Simulation summary

1. monoclinic HfO2 [P2_1/c], C incorporated on the O sublattice neighboring H in an interstitial position (C_O–H_i), O site, CN = 4 (Hf), d_avg = 2.20 Å, M = 1 μB (q = 0), 0 μB (q = -1), metastable at q = 0: DFT-HSE06 (remark: one charge is never the lowest (negative U); such values missed their lab check) full width at half maximum of the emission band at 0 K for electron capture at charge 0 0.52 eV